Relaxed structures from a DFT study of HfCp(NMe2)3 adsorbed on fluorinated rutile SnO2(110), with 4.7 terminal F and 4.7 bridging F per nm²

They can include metastable forms and reference structures, such as a clean host or a free molecule. Learned potentials proposed many of the starting structures, and made any amorphous part.

A slab (C11F24H23HfN3O84Sn48), relaxed in r2SCAN+rVV10 with the first 78 atoms held:
194
Lattice="11.7086 0 0 4.0184 10.9974 0 0 0 38" pbc="T T F"
F 2.622 1.834 5.001
F 5.241 3.667 5.001
F 7.865 5.499 5.001
F 10.487 7.33 5.001
F 13.108 9.16 5.001
F 4.019 10.996 5
F 7.162 0.92 5.77
F 9.783 2.751 5.77
F 12.404 4.586 5.769
F 3.317 6.419 5.77
F 5.939 8.251 5.77
F 8.559 10.085 5.769
Sn 11.705 0.003 6.897
Sn 2.618 1.837 6.897
Sn 5.239 3.67 6.898
Sn 7.86 5.502 6.898
Sn 10.481 7.336 6.897
Sn 13.102 9.168 6.897
O 9.626 0.186 7.003
O 4.697 1.655 7.011
O 12.247 2.019 7.004
O 7.318 3.487 7.01
O 3.159 3.853 7.006
O 9.939 5.321 7.011
O 5.781 5.686 7.006
O 12.559 7.154 7.012
O 8.402 7.519 7.005
O 3.473 8.987 7.01
O 11.023 9.352 7.005
O 6.094 10.82 7.011
Sn 5.851 0.004 7.1
Sn 8.472 1.837 7.101
Sn 11.093 3.67 7.098
Sn 13.714 5.503 7.1
Sn 4.627 7.336 7.1
Sn 7.248 9.169 7.099
O 7.161 0.921 8.353
O 9.782 2.755 8.352
O 12.402 4.587 8.352
O 3.316 6.42 8.352
O 5.937 8.254 8.352
O 8.558 10.087 8.352
O 11.704 0.006 8.982
O 2.617 1.838 8.983
O 5.239 3.671 8.984
O 7.86 5.503 8.984
O 10.481 7.336 8.983
O 13.102 9.17 8.983
Sn 1.308 0.92 10.277
Sn 3.929 2.753 10.277
Sn 6.55 4.586 10.278
Sn 9.171 6.419 10.278
Sn 11.792 8.252 10.277
Sn 14.413 10.085 10.277
O 9.217 0.771 10.363
Sn 7.162 0.921 10.416
O 5.106 1.071 10.364
O 11.839 2.604 10.364
Sn 9.783 2.753 10.415
O 7.727 2.903 10.363
O 2.751 4.437 10.364
Sn 12.404 4.586 10.414
O 10.348 4.736 10.364
O 5.373 6.27 10.362
Sn 3.317 6.42 10.415
O 12.969 6.569 10.362
O 7.994 8.103 10.363
Sn 5.938 8.252 10.415
O 3.882 8.402 10.363
O 10.614 9.936 10.362
Sn 8.559 10.085 10.415
O 6.503 10.235 10.362
O 11.706 0.004 11.594
O 2.618 1.837 11.595
O 5.239 3.671 11.595
O 7.86 5.504 11.595
O 10.482 7.336 11.595
O 13.102 9.169 11.594
O 7.156 0.917 12.464
O 9.788 2.757 12.463
O 12.411 4.592 12.472
O 3.316 6.422 12.475
O 5.937 8.257 12.476
O 8.551 10.085 12.475
Sn 11.707 0.006 13.616
Sn 2.621 1.84 13.624
Sn 5.238 3.672 13.626
Sn 7.863 5.508 13.626
Sn 10.48 7.336 13.632
Sn 13.098 9.166 13.62
O 9.647 0.154 13.726
O 4.676 1.688 13.729
Sn 8.471 1.837 13.748
O 12.274 1.989 13.727
O 7.297 3.522 13.732
O 3.184 3.821 13.731
O 9.918 5.354 13.732
O 5.808 5.652 13.746
O 12.533 7.184 13.738
O 8.428 7.488 13.733
O 3.445 9.023 13.747
O 11.042 9.318 13.725
O 6.074 10.857 13.743
Sn 5.844 0 13.774
Sn 11.102 3.676 13.766
Sn 13.715 5.504 13.794
Sn 4.627 7.338 13.788
Sn 7.25 9.171 13.796
O 7.167 0.926 15.094
O 9.782 2.749 15.085
O 12.391 4.575 15.129
O 3.316 6.413 15.117
O 5.946 8.253 15.116
O 8.579 10.09 15.136
O 11.695 0.033 15.705
O 2.628 1.851 15.726
O 5.242 3.651 15.726
O 7.884 5.504 15.727
O 10.471 7.342 15.746
O 13.063 9.179 15.714
Sn 1.32 0.917 16.93
Sn 6.539 4.613 16.927
Sn 14.416 10.067 16.899
Sn 3.923 2.763 16.978
Sn 9.166 6.428 16.988
Sn 11.789 8.246 16.979
Sn 7.168 0.942 17.137
Sn 9.778 2.747 17.121
O 5.393 6.252 17.14
O 12.933 6.591 17.15
O 3.86 8.433 17.088
O 6.495 10.278 17.133
O 9.238 0.738 17.17
O 5.117 1.123 17.217
O 11.831 2.55 17.206
O 7.714 2.949 17.165
O 2.763 4.406 17.159
Sn 12.401 4.584 17.209
O 10.299 4.74 17.224
Sn 3.312 6.425 17.192
O 8.016 8.081 17.177
Sn 5.935 8.263 17.191
O 10.673 9.94 17.239
Sn 8.567 10.09 17.218
F 2.601 1.833 18.34
F 5.232 3.699 18.327
F 7.84 5.498 18.343
F 13.159 9.145 18.316
F 15.711 10.975 18.293
F 10.482 7.338 18.363
F 12.34 4.514 19.15
F 3.299 6.456 19.117
F 5.867 8.349 19.118
F 7.425 1.188 19.213
F 9.632 2.542 19.229
F 8.619 10.13 19.155
H 11.959 1.624 19.677
H 6.514 3.867 19.877
H 12.757 10.262 20.133
H 11.082 9.718 20.239
H 4.232 10.358 20.284
H 8.916 4.887 20.515
C 11.799 1.856 20.72
H 11.404 2.868 20.75
C 7.045 3.718 20.797
C 11.951 10.025 20.834
Hf 8.581 1.774 20.955
C 8.303 4.26 21.145
N 10.834 0.861 21.237
H 1.044 1.801 21.251
C 15.509 10.535 21.264
H 12.296 9.16 21.421
H 14.798 9.74 21.466
N 7.618 0.166 21.686
H 5.666 2.367 21.884
C 6.589 2.924 21.87
H 4.61 10.518 22
H 9.682 10.501 22.071
C 8.629 3.796 22.433
N 10.307 1.3 22.57
C 10.587 10.812 22.611
H 11.48 3.066 22.814
C 7.578 2.956 22.884
H 13.421 10.41 22.914
H 9.52 4.05 22.983
H 10.891 9.963 23.243
H 6.317 0.647 23.266
C 11.23 2.154 23.342
C 9.959 0.167 23.451
H 12.148 1.613 23.593
H 7.539 2.447 23.835
H 14.872 10.734 23.909
H 9.312 0.566 24.232
H 10.716 2.413 24.266

A slab (C11F24H23HfN3O84Sn48), relaxed in r2SCAN+rVV10 with the first 78 atoms held:
194
Lattice="11.7086 0 0 4.0184 10.9974 0 0 0 38" pbc="T T F"
F 2.622 1.834 5.001
F 5.241 3.667 5.001
F 7.865 5.499 5.001
F 10.487 7.33 5.001
F 13.108 9.16 5.001
F 4.019 10.996 5
F 7.162 0.92 5.77
F 9.783 2.751 5.77
F 12.404 4.586 5.769
F 3.317 6.419 5.77
F 5.939 8.251 5.77
F 8.559 10.085 5.769
Sn 11.705 0.003 6.897
Sn 2.618 1.837 6.897
Sn 5.239 3.67 6.898
Sn 7.86 5.502 6.898
Sn 10.481 7.336 6.897
Sn 13.102 9.168 6.897
O 9.626 0.186 7.003
O 4.697 1.655 7.011
O 12.247 2.019 7.004
O 7.318 3.487 7.01
O 3.159 3.853 7.006
O 9.939 5.321 7.011
O 5.781 5.686 7.006
O 12.559 7.154 7.012
O 8.402 7.519 7.005
O 3.473 8.987 7.01
O 11.023 9.352 7.005
O 6.094 10.82 7.011
Sn 5.851 0.004 7.1
Sn 8.472 1.837 7.101
Sn 11.093 3.67 7.098
Sn 13.714 5.503 7.1
Sn 4.627 7.336 7.1
Sn 7.248 9.169 7.099
O 7.161 0.921 8.353
O 9.782 2.755 8.352
O 12.402 4.587 8.352
O 3.316 6.42 8.352
O 5.937 8.254 8.352
O 8.558 10.087 8.352
O 11.704 0.006 8.982
O 2.617 1.838 8.983
O 5.239 3.671 8.984
O 7.86 5.503 8.984
O 10.481 7.336 8.983
O 13.102 9.17 8.983
Sn 1.308 0.92 10.277
Sn 3.929 2.753 10.277
Sn 6.55 4.586 10.278
Sn 9.171 6.419 10.278
Sn 11.792 8.252 10.277
Sn 14.413 10.085 10.277
O 9.217 0.771 10.363
Sn 7.162 0.921 10.416
O 5.106 1.071 10.364
O 11.839 2.604 10.364
Sn 9.783 2.753 10.415
O 7.727 2.903 10.363
O 2.751 4.437 10.364
Sn 12.404 4.586 10.414
O 10.348 4.736 10.364
O 5.373 6.27 10.362
Sn 3.317 6.42 10.415
O 12.969 6.569 10.362
O 7.994 8.103 10.363
Sn 5.938 8.252 10.415
O 3.882 8.402 10.363
O 10.614 9.936 10.362
Sn 8.559 10.085 10.415
O 6.503 10.235 10.362
O 11.706 0.004 11.594
O 2.618 1.837 11.595
O 5.239 3.671 11.595
O 7.86 5.504 11.595
O 10.482 7.336 11.595
O 13.102 9.169 11.594
O 7.177 0.929 12.455
O 9.797 2.763 12.472
O 12.404 4.588 12.477
O 3.313 6.418 12.475
O 5.924 8.242 12.467
O 8.551 10.078 12.451
Sn 11.709 0.006 13.631
Sn 2.618 1.838 13.631
Sn 5.24 3.671 13.631
Sn 7.86 5.502 13.634
Sn 10.481 7.334 13.628
Sn 13.105 9.169 13.625
Sn 5.854 0.006 13.715
O 9.653 0.157 13.731
O 4.677 1.685 13.718
O 12.274 1.986 13.742
O 7.298 3.52 13.731
O 3.186 3.816 13.748
O 9.914 5.355 13.744
O 5.805 5.652 13.742
O 12.535 7.19 13.746
O 8.423 7.486 13.728
O 3.451 9.022 13.74
Sn 7.236 9.159 13.747
O 11.044 9.32 13.72
O 6.074 10.85 13.725
Sn 8.489 1.848 13.762
Sn 11.099 3.674 13.799
Sn 13.713 5.502 13.791
Sn 4.62 7.331 13.791
O 7.152 0.916 15.06
O 9.774 2.75 15.128
O 12.404 4.586 15.124
O 3.316 6.418 15.119
O 5.952 8.261 15.112
O 8.565 10.091 15.055
O 0.013 0.007 15.739
O 2.64 1.807 15.741
O 5.259 3.643 15.739
O 7.855 5.505 15.744
O 10.457 7.359 15.734
O 13.089 9.196 15.724
Sn 11.803 8.24 16.947
Sn 1.31 0.929 16.989
Sn 3.922 2.766 16.971
Sn 6.545 4.588 16.984
Sn 9.173 6.414 16.978
Sn 14.422 10.085 16.96
Sn 7.168 0.922 17.077
O 2.773 4.41 17.143
O 5.394 6.241 17.147
O 12.945 6.6 17.125
O 3.867 8.438 17.127
Sn 8.56 10.086 17.068
O 9.214 0.729 17.17
O 5.094 1.087 17.199
O 11.861 2.573 17.158
Sn 9.787 2.754 17.21
O 7.684 2.909 17.195
Sn 12.404 4.588 17.204
O 10.321 4.766 17.155
Sn 3.313 6.422 17.196
O 8.034 8.098 17.2
Sn 5.933 8.248 17.176
O 10.632 9.909 17.181
O 6.517 10.275 17.215
F 13.1 9.174 18.326
F 2.639 1.836 18.363
F 5.234 3.66 18.356
F 7.857 5.513 18.358
F 10.479 7.372 18.359
F 4.017 10.994 18.351
F 9.73 2.692 19.139
F 12.389 4.615 19.129
F 3.288 6.474 19.122
F 5.959 8.265 19.118
F 7.055 0.746 19.165
F 8.78 10.13 19.198
H 6.412 10.03 20.246
H 7.728 8.202 20.277
H 4.783 1.854 20.388
H 13.04 7.835 20.389
H 13.722 10.12 20.567
Hf 10.215 10.534 20.619
H 9.305 7.503 20.711
H 11.395 7.349 20.779
H 5.995 2.996 20.981
H 1.585 1.402 21.07
C 8.393 7.959 21.1
C 12.205 8.015 21.074
N 11.789 9.406 21.051
H 8.624 0.363 21.186
C 6.676 10.523 21.169
C 5.329 2.179 21.283
C 12.924 10.305 21.292
C 2.231 0.722 21.61
H 7.893 7.237 21.754
N 6.083 1.078 21.867
N 8.74 9.181 21.875
H 4.577 2.565 21.981
H 12.542 7.729 22.081
C 7.464 9.863 22.271
H 13.329 10.168 22.303
H 6.81 9.068 22.681
H 10.258 8.082 22.834
H 7.495 2.295 22.851
C 2.755 0.964 22.953
C 6.804 1.466 23.057
C 9.447 8.753 23.105
C 7.544 10.928 23.333
H 7.386 0.629 23.447
H 2.539 1.844 23.544
H 9.859 9.618 23.622
H 6.109 1.797 23.841
H 8.752 8.228 23.77
H 8.043 10.811 24.283

A slab (C11F24H23HfN3O84Sn48), relaxed in r2SCAN+rVV10 with the first 78 atoms held:
194
Lattice="11.7086 0 0 4.0184 10.9974 0 0 0 38" pbc="T T F"
F 2.622 1.834 5.001
F 5.241 3.667 5.001
F 7.865 5.499 5.001
F 10.487 7.33 5.001
F 13.108 9.16 5.001
F 4.019 10.996 5
F 7.162 0.92 5.77
F 9.783 2.751 5.77
F 12.404 4.586 5.769
F 3.317 6.419 5.77
F 5.939 8.251 5.77
F 8.559 10.085 5.769
Sn 11.705 0.003 6.897
Sn 2.618 1.837 6.897
Sn 5.239 3.67 6.898
Sn 7.86 5.502 6.898
Sn 10.481 7.336 6.897
Sn 13.102 9.168 6.897
O 9.626 0.186 7.003
O 4.697 1.655 7.011
O 12.247 2.019 7.004
O 7.318 3.487 7.01
O 3.159 3.853 7.006
O 9.939 5.321 7.011
O 5.781 5.686 7.006
O 12.559 7.154 7.012
O 8.402 7.519 7.005
O 3.473 8.987 7.01
O 11.023 9.352 7.005
O 6.094 10.82 7.011
Sn 5.851 0.004 7.1
Sn 8.472 1.837 7.101
Sn 11.093 3.67 7.098
Sn 13.714 5.503 7.1
Sn 4.627 7.336 7.1
Sn 7.248 9.169 7.099
O 7.161 0.921 8.353
O 9.782 2.755 8.352
O 12.402 4.587 8.352
O 3.316 6.42 8.352
O 5.937 8.254 8.352
O 8.558 10.087 8.352
O 11.704 0.006 8.982
O 2.617 1.838 8.983
O 5.239 3.671 8.984
O 7.86 5.503 8.984
O 10.481 7.336 8.983
O 13.102 9.17 8.983
Sn 1.308 0.92 10.277
Sn 3.929 2.753 10.277
Sn 6.55 4.586 10.278
Sn 9.171 6.419 10.278
Sn 11.792 8.252 10.277
Sn 14.413 10.085 10.277
O 9.217 0.771 10.363
Sn 7.162 0.921 10.416
O 5.106 1.071 10.364
O 11.839 2.604 10.364
Sn 9.783 2.753 10.415
O 7.727 2.903 10.363
O 2.751 4.437 10.364
Sn 12.404 4.586 10.414
O 10.348 4.736 10.364
O 5.373 6.27 10.362
Sn 3.317 6.42 10.415
O 12.969 6.569 10.362
O 7.994 8.103 10.363
Sn 5.938 8.252 10.415
O 3.882 8.402 10.363
O 10.614 9.936 10.362
Sn 8.559 10.085 10.415
O 6.503 10.235 10.362
O 11.706 0.004 11.594
O 2.618 1.837 11.595
O 5.239 3.671 11.595
O 7.86 5.504 11.595
O 10.482 7.336 11.595
O 13.102 9.169 11.594
O 7.169 0.921 12.457
O 9.798 2.76 12.47
O 12.408 4.584 12.477
O 3.318 6.416 12.475
O 5.935 8.246 12.473
O 8.548 10.075 12.463
Sn 11.708 0.003 13.627
Sn 2.618 1.836 13.628
Sn 5.24 3.669 13.623
Sn 7.863 5.503 13.626
Sn 10.484 7.334 13.627
Sn 13.104 9.166 13.624
Sn 5.846 0 13.735
O 9.65 0.154 13.731
O 4.676 1.685 13.718
O 12.272 1.986 13.742
O 7.298 3.519 13.721
O 3.186 3.816 13.748
O 9.919 5.353 13.734
O 5.807 5.648 13.748
O 12.537 7.187 13.734
O 8.428 7.485 13.737
O 3.449 9.021 13.74
O 11.046 9.32 13.725
O 6.073 10.851 13.732
Sn 8.485 1.845 13.751
Sn 11.1 3.672 13.796
Sn 13.714 5.502 13.791
Sn 4.625 7.333 13.79
Sn 7.242 9.162 13.783
O 7.155 0.929 15.061
O 9.771 2.745 15.124
O 12.397 4.589 15.129
O 3.312 6.42 15.117
O 5.939 8.257 15.117
O 8.574 10.1 15.098
O 11.702 0.016 15.731
O 2.636 1.814 15.735
O 5.263 3.633 15.727
O 7.885 5.477 15.724
O 10.484 7.343 15.731
O 13.09 9.176 15.725
Sn 6.546 4.598 16.942
Sn 14.424 10.067 16.944
Sn 1.313 0.915 16.971
Sn 3.925 2.761 16.958
Sn 9.18 6.417 16.962
Sn 11.801 8.241 16.965
Sn 7.162 0.924 17.073
O 2.774 4.401 17.136
O 5.394 6.237 17.121
O 8.03 8.076 17.122
O 3.869 8.429 17.143
Sn 8.567 10.073 17.149
O 9.207 0.713 17.187
O 5.112 1.109 17.223
O 11.859 2.561 17.159
Sn 9.794 2.735 17.197
O 7.693 2.918 17.225
Sn 12.406 4.582 17.208
O 10.312 4.748 17.201
Sn 3.318 6.416 17.195
O 12.948 6.594 17.153
Sn 5.945 8.246 17.194
O 10.666 9.931 17.198
O 6.498 10.269 17.161
F 11.694 -0.001 18.344
F 7.832 5.548 18.318
F 10.481 7.351 18.346
F 13.116 9.161 18.344
F 2.633 1.834 18.356
F 5.243 3.675 18.354
F 12.395 4.548 19.139
F 3.337 6.402 19.122
F 5.991 8.255 19.125
F 8.645 10.089 19.107
F 9.731 2.556 19.156
F 7.164 1.023 19.326
H 7.35 3.536 19.755
H 4.37 1.069 19.89
H 10.21 0.167 20.048
H 8.686 4.527 20.29
H 5.142 2.546 20.46
H 12.383 9.252 20.463
C 7.761 4.054 20.625
C 4.571 1.672 20.773
H 7.047 4.833 20.927
H 8.305 10.158 20.977
C 13.695 10.972 20.967
H 3.629 1.987 21.227
C 12.72 9.976 21.189
Hf 7.58 1.218 21.274
N 5.354 0.785 21.662
N 8.028 3.116 21.707
C 8.579 10.574 21.945
C 9.814 0.733 22.159
H 10.472 1.579 22.285
H 5.475 3.472 22.281
H 9.651 4.178 22.52
H 9.165 9.835 22.481
C 12.224 10.136 22.5
H 7.673 10.828 22.503
C 8.677 3.766 22.818
N 5.91 1.481 22.89
H 11.495 9.49 22.965
C 8.905 0.219 23.11
C 5.349 2.821 23.138
H 8.072 4.606 23.19
H 4.294 2.764 23.421
H 8.835 3.071 23.645
H 5.92 3.246 23.962
H 10.232 10.713 24.026
H 8.763 0.582 24.118
C 5.788 0.705 24.13
H 4.75 0.631 24.463
H 6.361 1.244 24.883

A slab (C11F24H23HfN3O84Sn48), relaxed in r2SCAN+rVV10 with the first 78 atoms held:
194
Lattice="11.7086 0 0 4.0184 10.9974 0 0 0 38" pbc="T T F"
F 2.622 1.834 5.001
F 5.241 3.667 5.001
F 7.865 5.499 5.001
F 10.487 7.33 5.001
F 13.108 9.16 5.001
F 4.019 10.996 5
F 7.162 0.92 5.77
F 9.783 2.751 5.77
F 12.404 4.586 5.769
F 3.317 6.419 5.77
F 5.939 8.251 5.77
F 8.559 10.085 5.769
Sn 11.705 0.003 6.897
Sn 2.618 1.837 6.897
Sn 5.239 3.67 6.898
Sn 7.86 5.502 6.898
Sn 10.481 7.336 6.897
Sn 13.102 9.168 6.897
O 9.626 0.186 7.003
O 4.697 1.655 7.011
O 12.247 2.019 7.004
O 7.318 3.487 7.01
O 3.159 3.853 7.006
O 9.939 5.321 7.011
O 5.781 5.686 7.006
O 12.559 7.154 7.012
O 8.402 7.519 7.005
O 3.473 8.987 7.01
O 11.023 9.352 7.005
O 6.094 10.82 7.011
Sn 5.851 0.004 7.1
Sn 8.472 1.837 7.101
Sn 11.093 3.67 7.098
Sn 13.714 5.503 7.1
Sn 4.627 7.336 7.1
Sn 7.248 9.169 7.099
O 7.161 0.921 8.353
O 9.782 2.755 8.352
O 12.402 4.587 8.352
O 3.316 6.42 8.352
O 5.937 8.254 8.352
O 8.558 10.087 8.352
O 11.704 0.006 8.982
O 2.617 1.838 8.983
O 5.239 3.671 8.984
O 7.86 5.503 8.984
O 10.481 7.336 8.983
O 13.102 9.17 8.983
Sn 1.308 0.92 10.277
Sn 3.929 2.753 10.277
Sn 6.55 4.586 10.278
Sn 9.171 6.419 10.278
Sn 11.792 8.252 10.277
Sn 14.413 10.085 10.277
O 9.217 0.771 10.363
Sn 7.162 0.921 10.416
O 5.106 1.071 10.364
O 11.839 2.604 10.364
Sn 9.783 2.753 10.415
O 7.727 2.903 10.363
O 2.751 4.437 10.364
Sn 12.404 4.586 10.414
O 10.348 4.736 10.364
O 5.373 6.27 10.362
Sn 3.317 6.42 10.415
O 12.969 6.569 10.362
O 7.994 8.103 10.363
Sn 5.938 8.252 10.415
O 3.882 8.402 10.363
O 10.614 9.936 10.362
Sn 8.559 10.085 10.415
O 6.503 10.235 10.362
O 11.706 0.004 11.594
O 2.618 1.837 11.595
O 5.239 3.671 11.595
O 7.86 5.504 11.595
O 10.482 7.336 11.595
O 13.102 9.169 11.594
O 7.16 0.922 12.463
O 9.78 2.756 12.463
O 12.402 4.59 12.463
O 3.314 6.422 12.464
O 5.934 8.253 12.463
O 8.557 10.086 12.462
Sn 11.704 0.006 13.627
Sn 2.615 1.839 13.628
Sn 5.236 3.671 13.628
Sn 7.857 5.504 13.628
Sn 10.479 7.337 13.627
Sn 13.1 9.171 13.626
O 9.648 0.155 13.707
O 4.671 1.689 13.711
O 12.269 1.988 13.706
O 7.292 3.522 13.713
O 3.181 3.821 13.709
O 9.913 5.355 13.715
O 5.802 5.653 13.71
O 12.534 7.189 13.713
O 8.423 7.486 13.708
O 3.448 9.022 13.713
O 11.044 9.319 13.709
O 6.07 10.854 13.711
Sn 5.849 0.006 13.771
Sn 8.47 1.839 13.774
Sn 11.091 3.671 13.771
Sn 13.713 5.505 13.775
Sn 4.623 7.337 13.775
Sn 7.246 9.17 13.769
O 7.158 0.92 15.086
O 9.782 2.754 15.087
O 12.399 4.588 15.086
O 3.314 6.42 15.09
O 5.939 8.251 15.084
O 8.56 10.081 15.084
O 11.702 0.013 15.709
O 2.611 1.843 15.711
O 5.233 3.672 15.711
O 7.851 5.509 15.713
O 10.472 7.342 15.71
O 13.095 9.177 15.707
Sn 9.165 6.42 16.947
Sn 11.788 8.255 16.942
Sn 14.412 10.09 16.944
Sn 1.303 0.926 16.953
Sn 3.921 2.758 16.953
Sn 6.541 4.59 16.951
O 9.229 0.737 17.095
O 5.074 1.103 17.087
O 11.858 2.577 17.098
O 7.701 2.942 17.088
O 2.768 4.41 17.097
O 10.318 4.768 17.105
O 5.39 6.241 17.103
O 12.937 6.604 17.085
O 8.015 8.075 17.106
O 3.857 8.439 17.08
O 10.633 9.907 17.118
O 6.479 10.272 17.09
Sn 7.153 0.932 17.155
Sn 9.779 2.751 17.159
Sn 12.401 4.589 17.155
Sn 3.309 6.426 17.168
Sn 5.931 8.257 17.151
Sn 8.552 10.089 17.153
F 11.701 0.006 18.301
F 2.616 1.837 18.308
F 5.236 3.669 18.306
F 7.853 5.508 18.315
F 10.476 7.328 18.309
F 13.11 9.163 18.297
F 7.115 0.952 19.078
F 9.768 2.722 19.076
F 12.395 4.611 19.078
F 3.281 6.444 19.083
F 5.941 8.275 19.069
F 8.562 10.1 19.085
H 10.936 9.681 19.727
H 10.307 4.86 20.095
H 7.378 6.711 20.479
H 11.66 8.238 20.498
C 11.368 9.275 20.653
H 12.269 9.871 20.848
H 12.233 6.077 20.949
H 7.374 9.325 20.917
H 5.547 0.167 20.979
H 8.784 4.843 21.007
C 9.867 4.88 21.096
C 7.376 7.174 21.453
H 10.209 3.961 21.59
C 7.365 8.569 21.688
N 10.418 9.41 21.727
N 10.295 6.054 21.823
C 11.751 6.105 21.934
C 10.02 10.784 21.905
H 6.873 0.422 22.108
H 12.129 5.249 22.508
H 12.081 7.015 22.456
Hf 9.535 7.739 22.612
C 7.353 6.514 22.704
H 9.304 10.888 22.721
H 7.36 5.446 22.86
C 7.342 8.771 23.091
H 7.323 9.726 23.595
C 7.325 7.502 23.721
N 10.323 7.785 24.532
H 10.839 5.76 24.631
H 7.296 7.319 24.785
H 9.819 9.806 24.79
C 10.812 6.645 25.266
C 10.206 8.958 25.361
H 11.827 6.825 25.649
H 11.183 9.255 25.767
H 10.176 6.428 26.138
H 9.536 8.785 26.218

A slab (C11F24H23HfN3O84Sn48), relaxed in r2SCAN+rVV10 with the first 78 atoms held:
194
Lattice="11.7086 0 0 4.0184 10.9974 0 0 0 38" pbc="T T F"
F 2.622 1.834 5.001
F 5.241 3.667 5.001
F 7.865 5.499 5.001
F 10.487 7.33 5.001
F 13.108 9.16 5.001
F 4.019 10.996 5
F 7.162 0.92 5.77
F 9.783 2.751 5.77
F 12.404 4.586 5.769
F 3.317 6.419 5.77
F 5.939 8.251 5.77
F 8.559 10.085 5.769
Sn 11.705 0.003 6.897
Sn 2.618 1.837 6.897
Sn 5.239 3.67 6.898
Sn 7.86 5.502 6.898
Sn 10.481 7.336 6.897
Sn 13.102 9.168 6.897
O 9.626 0.186 7.003
O 4.697 1.655 7.011
O 12.247 2.019 7.004
O 7.318 3.487 7.01
O 3.159 3.853 7.006
O 9.939 5.321 7.011
O 5.781 5.686 7.006
O 12.559 7.154 7.012
O 8.402 7.519 7.005
O 3.473 8.987 7.01
O 11.023 9.352 7.005
O 6.094 10.82 7.011
Sn 5.851 0.004 7.1
Sn 8.472 1.837 7.101
Sn 11.093 3.67 7.098
Sn 13.714 5.503 7.1
Sn 4.627 7.336 7.1
Sn 7.248 9.169 7.099
O 7.161 0.921 8.353
O 9.782 2.755 8.352
O 12.402 4.587 8.352
O 3.316 6.42 8.352
O 5.937 8.254 8.352
O 8.558 10.087 8.352
O 11.704 0.006 8.982
O 2.617 1.838 8.983
O 5.239 3.671 8.984
O 7.86 5.503 8.984
O 10.481 7.336 8.983
O 13.102 9.17 8.983
Sn 1.308 0.92 10.277
Sn 3.929 2.753 10.277
Sn 6.55 4.586 10.278
Sn 9.171 6.419 10.278
Sn 11.792 8.252 10.277
Sn 14.413 10.085 10.277
O 9.217 0.771 10.363
Sn 7.162 0.921 10.416
O 5.106 1.071 10.364
O 11.839 2.604 10.364
Sn 9.783 2.753 10.415
O 7.727 2.903 10.363
O 2.751 4.437 10.364
Sn 12.404 4.586 10.414
O 10.348 4.736 10.364
O 5.373 6.27 10.362
Sn 3.317 6.42 10.415
O 12.969 6.569 10.362
O 7.994 8.103 10.363
Sn 5.938 8.252 10.415
O 3.882 8.402 10.363
O 10.614 9.936 10.362
Sn 8.559 10.085 10.415
O 6.503 10.235 10.362
O 11.706 0.004 11.594
O 2.618 1.837 11.595
O 5.239 3.671 11.595
O 7.86 5.504 11.595
O 10.482 7.336 11.595
O 13.102 9.169 11.594
O 7.16 0.924 12.464
O 9.781 2.754 12.463
O 12.404 4.588 12.463
O 3.317 6.423 12.465
O 5.933 8.255 12.464
O 8.556 10.089 12.463
Sn 11.702 0.005 13.625
Sn 2.616 1.84 13.623
Sn 5.24 3.675 13.626
Sn 7.86 5.506 13.629
Sn 10.48 7.338 13.63
Sn 13.099 9.17 13.627
O 9.646 0.154 13.708
O 4.673 1.692 13.714
O 12.268 1.988 13.708
O 7.295 3.524 13.71
O 3.183 3.822 13.708
O 9.915 5.356 13.711
O 5.805 5.657 13.707
O 12.535 7.188 13.712
O 8.424 7.488 13.709
O 3.446 9.021 13.713
O 11.044 9.32 13.707
O 6.068 10.855 13.712
Sn 5.851 0.008 13.773
Sn 8.47 1.839 13.777
Sn 11.092 3.672 13.77
Sn 13.715 5.506 13.773
Sn 4.625 7.338 13.781
Sn 7.244 9.17 13.773
O 7.162 0.92 15.09
O 9.784 2.757 15.088
O 12.403 4.586 15.084
O 3.314 6.42 15.094
O 5.938 8.254 15.093
O 8.559 10.085 15.081
O 11.693 0.007 15.704
O 2.61 1.846 15.701
O 5.242 3.688 15.703
O 7.862 5.511 15.713
O 10.477 7.341 15.715
O 13.093 9.168 15.711
Sn 1.301 0.922 16.931
Sn 3.931 2.761 16.927
Sn 14.403 10.084 16.945
Sn 6.551 4.596 16.954
Sn 9.168 6.427 16.957
Sn 11.786 8.254 16.958
O 9.236 0.744 17.106
O 5.08 1.111 17.075
O 11.855 2.571 17.103
O 7.701 2.941 17.089
O 2.772 4.404 17.092
O 10.33 4.775 17.103
O 5.397 6.248 17.109
O 12.941 6.6 17.109
O 8.014 8.08 17.112
O 3.852 8.434 17.098
O 10.631 9.907 17.101
Sn 8.554 10.093 17.146
O 6.476 10.275 17.075
Sn 7.158 0.926 17.168
Sn 9.774 2.761 17.159
Sn 12.403 4.588 17.151
Sn 3.316 6.421 17.172
Sn 5.932 8.262 17.172
F 2.617 1.836 18.291
F 5.24 3.674 18.287
F 7.863 5.507 18.308
F 10.478 7.339 18.314
F 13.097 9.173 18.306
F 15.72 10.987 18.291
F 7.123 0.934 19.086
F 9.783 2.781 19.081
F 12.449 4.525 19.083
F 3.309 6.385 19.09
F 5.933 8.322 19.093
F 8.529 10.17 19.067
H 12.021 2.124 19.793
H 4.462 1.337 20.091
H 2.95 3.614 20.058
H 1.094 0.67 20.506
C 12.118 1.5 20.692
C 3.613 3.275 20.842
H 11.115 1.093 20.875
C 4.405 2.099 20.857
H 11.848 4.135 21.09
H 7.357 9.331 21.095
H 8.721 10.349 21.551
N 0.858 2.303 21.799
C 7.818 9.877 21.927
C 11.777 3.491 21.98
C 5.122 2.075 22.077
H 10.715 3.237 22.092
C 3.841 3.972 22.054
H 5.163 9.71 22.127
H 3.389 4.917 22.32
H 5.822 1.311 22.379
N 6.906 10.859 22.469
Hf 2.7 1.862 22.674
H 8.092 9.142 22.699
C 4.777 3.236 22.818
H 12.101 4.049 22.86
C 5.679 10.232 22.943
H 4.979 10.975 23.352
H 5.886 9.499 23.735
H 5.165 3.51 23.787
H 2.126 4.269 24.464
N 2.396 2.195 24.69
C 2.177 3.51 25.247
H 2.76 0.221 25.298
C 2.537 1.198 25.727
H 12.946 3.552 25.816
H 2.987 3.794 25.937
H 1.617 1.109 26.323
H 3.348 1.459 26.424
